DFT results

an O vacancy near the interface of amorphous HfO2 on amorphous In3GaZn2O8, 2.9 Å into the amorphous In3GaZn2O8 from interface 1
functional: r2SCAN
remark: one site in one model; shallow levels aren't counted; includes a wider rearrangement of the stack; a lower structure may be missing
stable defect charge from VBM to CBM of amorphous In3GaZn2O8: 2 e

tin substituting for indium together with added hydrogen near the amorphous Al2O3/amorphous In3GaZn2O8 interface, 0.0 Å into the amorphous Al2O3 from interface 1
functional: r2SCAN
remark: one site in one model; shallow levels aren't counted
stable defect charge from VBM to CBM of amorphous In3GaZn2O8: 2 e